Calculated properties

* Zr$_2$NbSi$_2$ (space group P4/mbm), -1.2% strain applied along the [110] axis: MACE-MPA-0 (machine-learned potential) strain energy 1.977 meV/atom, σ$_{uniaxial}$ (tensile > 0) -2.981 GPa
* CeLaCd$_3$Pb$_3$ (space group P$\bar{4}$m2), (100) plane strained biaxially by +2.4%, remaining dimensions unchanged: SevenNet-0 (machine-learned potential) strain energy 10.66 meV/atom, half-trace of the in-plane stress tensor (compression negative) 2.372 GPa
* ZrNbSi2Bi2 (space group P4mm), +2.4% uniaxial strain along [001], other dimensions held: mBEEF strain energy 5.719 meV/atom, σ$_{uniaxial}$ (tensile > 0) 3.885 GPa
* Ti$_3$Si$_4$C$_7$ (space group R3m), (0001) plane strained biaxially by +2.4%, remaining dimensions unchanged: SevenNet-l3i5+D3(BJ) (machine-learned potential) strain energy 15.63 meV/atom, half-trace of the in-plane stress tensor (compression negative) 8.948 GPa
* Ag7Zn3 (space group C2/m), -3% biaxial strain in the (001) plane, other dimensions held: PET-OMAD-S (machine-learned potential) strain energy 23.27 meV/atom, half-trace of the in-plane stress tensor (compression negative) -8.532 GPa
* Ba$_2$TlNbO$_6$ (space group R$\bar{3}$), -0.8% strain applied along the [0001] axis: MACE-MPA-0 (machine-learned potential) strain energy 0.422 meV/atom, σ$_{uniaxial}$ (tensile > 0) -1.079 GPa
* ScCu$_3$O$_6$ (space group Cmmm), -0.5% strain applied along the [010] axis: SevenNet-0 (machine-learned potential) strain energy 0.150 meV/atom, σ$_{uniaxial}$ (tensile > 0) -0.915 GPa
* cubic antiperovskite Ca$_3$GeO (space group Pm$\bar{3}$m), (001) biaxial strain, ε = +1%: GGA-PBEsol strain energy 1.641 meV/atom, half-trace of the in-plane stress tensor (compression negative) 1.419 GPa